crystal  symmetry  case  method  substitution energy [eV]
orthorhombic barium gallium oxide BaGa4O7  Pmn21  substitutional Pb impurity at the Ga site (site 2 of 2), 1 of 16 replaced  PET-OMat-S (machine-learned potential)  3.39